LaPt$_{4}$Zn$_{2}$Al in R-3m by GGA-PBEsol => elastic constant C33 175.9 GPa, elastic constant C44 27.95 GPa, Poisson's ratio (Hill average) 0.378, longitudinal speed of sound in a polycrystal 3.786 km/s, transverse speed of sound in a polycrystal 1.675 km/s, elastic Debye temperature 218.5 K
Nb$_{7}$Ir$_{6}$ in R-3m by GGA-PBEsol => elastic constant C33 469.2 GPa, elastic constant C44 97.70 GPa, Poisson's ratio (Hill average) 0.295, longitudinal speed of sound in a polycrystal 5.568 km/s, transverse speed of sound in a polycrystal 3.002 km/s, elastic Debye temperature 394.3 K